Computed values

With HISS, we obtain for the (010) facet of monoclinic AsBa2NZn (#11) (8.3 Å thin film) a valence band maximum below the vacuum level of 3.32 eV.

Calculations on the (010) facet of orthorhombic Ga2N3Sc (#36) (8.6 Å thin film) with N12 yield a valence band maximum below the vacuum level of 5.16 eV.

With TASK, we obtain for the (100) facet of monoclinic ordered Ga0.4Al0.6P (#5) (8.6 Å thin film) a valence band maximum below the vacuum level of 5.44 eV.

With LDA, we obtain for the (100) facet of monoclinic MgO6Zn5 (#12) (12.8 Å thin film) a valence band maximum below the vacuum level of 5.48 eV.